Calculated properties

## wurtzite indium monoarsenide [P6₃mc, hexagonal], Ga_In center, 1 out of 18
DFT-r2SCAN results
lattice constant a: 4.292 Å
lattice constant c: 7.053 Å
mean distance from the doped site to its 4 nearest neighbours: 2.494 Å
change in volume per atom: -1.210 %

## Ti₃CrCN₃ [R3m, rhombohedral], Sn_Ti center (site 1 of 3), 8.33% Sn-doped
DFT-PBEsol results
lattice constant a: 3.005 Å
lattice constant c: 28.89 Å
mean distance from the doped site to its 6 nearest neighbours: 2.185 Å
change in volume per atom: 2.156 %

## Sc₉ZrIn₂ [P4/mmm, tetragonal]
DFT-r2SCAN results
lattice constant a: 4.520 Å
lattice constant c: 13.84 Å

## Ba₂Zn₆Sn₃ [P31m, trigonal], Cs_Ba center, 1 out of 6
DFT-r2SCAN results
lattice constant a: 8.275 Å
lattice constant c: 4.648 Å
mean distance from the doped site to its 15 nearest neighbours: 3.699 Å
change in volume per atom: 1.890 %

## Zr₅Ge₄ [P6₃/mcm, hexagonal], Nb_Zr center (8-fold site), 1 out of 20
DFT-r2SCAN results
lattice constant a: 8.313 Å
lattice constant c: 5.692 Å
mean distance from the doped site to its 8 nearest neighbours: 2.882 Å
change in volume per atom: -0.791 %

## Ag2Ga2Se3Po [C2]
DFT-r2SCAN results
lattice constant a: 12.79 Å
lattice constant b: 6.053 Å
lattice constant c: 6.273 Å

## wurtzite zinc monoselenide, Sc_Zn center, 1 out of 24
DFT-r2SCAN results
lattice constant a: 4.022 Å
lattice constant c: 6.595 Å
mean distance from the doped site to its 4 nearest neighbours: 2.613 Å
change in volume per atom: 1.506 %

## LaAgCdP₂ [P3m1, trigonal], Mg_Ag center, 1 out of 9
DFT-r2SCAN results
lattice constant a: 4.298 Å
lattice constant c: 7.053 Å
mean distance from the doped site to its 7 nearest neighbours: 2.820 Å
change in volume per atom: 0.132 %

## Hf3MoRu2, (110) film, about 11 Å thick
DFT-PBEsol results
lattice constant a: 4.550 Å
lattice constant b: 9.798 Å
mean distance to the nearest neighbour: 2.733 Å
height between the outermost atoms: 9.100 Å

## β-MoGe2 [I4/mmm]
DFT-PBEsol results
lattice constant a: 3.297 Å
lattice constant c: 8.186 Å
measured: a = 3.313, c = 8.195 Å (β, X-ray diffraction)

## Hf4SnS3Se7 [P3m1], Nb substituting for Hf (site 2 of 4), 1 in 12
r²SCAN+D3(BJ) results
lattice constant a: 3.713 Å
lattice constant c: 30.57 Å
mean distance from the doped site to its 6 nearest neighbours: 2.582 Å
change in volume per atom: -0.766 %

## Ag₄Zn₅ [I4/mmm, tetragonal]
DFT-r2SCAN results
lattice constant a: 8.280 Å
lattice constant c: 4.052 Å